First-principles data

According to r²SCAN+rVV10, a surface Ru atom (bonded to 9 Ru, and to Al and C of the adsorbate; 0.1 Å above the adsorbate-free surface's top heavy atom; one of 2 alike) beside intact adsorbed AlMe2Cl on Ru(0001) (clean surface) (coverage 0.99 per nm²) (remark: at best metastable, as a reacted form is lower) has a smallest bond length d(Ru–Ru) of 2.62 Å, a maximum Ru–Ru bond length of 2.85 Å, a bond length between surface Ru and adsorbate Al of 2.51 Å and a bond length between surface Ru and adsorbate C of 2.53 Å.